1. (211)-oriented A15 Cr3Ge surface, outermost layer Cr, subsurface CrGe: r²SCAN surface energy 1.46 J/m²
2. (110)-oriented Zn4P6ON12 surface (space group I-43m), outermost layer half a plane of P, subsurface 2 N, Zn and P2N3, from the bulk band edges: r²SCAN electron affinity 3.69 eV
3. V2O3(SeO3)2 (space group P2_1/c): r2SCAN+rVV10 layer spacing in the crystal 5.41 Å, shortest contact between layers 2.78 Å
4. CoGa3 intermetallic (space group P4_2/mnm), (111) surface, outermost layer half a plane of Ga, subsurface Ga: r²SCAN work function 4.30 eV